Q: What does r2SCAN give for NbNiGa in Cmcm, orthorhombic?
A: The magnetic moment is 0.29 μB per atom.

Q: What does r2SCAN give for HgGa2Te4 in Pc, monoclinic?
A: The magnetic moment is 0.00 μB per atom.

Q: What does r2SCAN+rVV10 give for AgCd2InSe4 in Pmn2_1, orthorhombic?
A: The magnetic moment is 0.00 μB per atom.

Task: estimate the r2SCAN result for Ba2PaS6 in I-4m2, tetragonal.
Answer: magnetic moment 0.00 μB per atom

Q: What does r2SCAN+rVV10 give for CsSn2I4Br in I4/mcm?
A: The magnetic moment is 0.00 μB per atom.

Task: estimate the r2SCAN result for NaCaBO3 in C2/m.
Answer: magnetic moment 0.00 μB per atom

Task: estimate the r2SCAN result for LiMgHfH5 in P3m1.
Answer: magnetic moment 0.00 μB per atom

Task: estimate the r2SCAN result for TiTaCAs in P-3m1, trigonal.
Answer: magnetic moment 0.00 μB per atom